Within r2SCAN+rVV10, chalcopyrite LiInTe2 (I-42d) is found to have a G of 12 GPa and an E-modulus of 30 GPa.
Al$_8$Si$_3$C$_9$ (0001) (R$\bar{3}$) was studied in r²SCAN, where its valence band maximum below the vacuum level equals 4.16 eV.